Calculated properties

Fe (100)/BaZrO3 (100) contact by r2SCAN+rVV10 with HSE06 band edges (remark: this method failed a lab check: a barrier's change between two metals on one substrate) → Schottky barrier height for electrons 1.45 eV, Schottky barrier height for holes 3.23 eV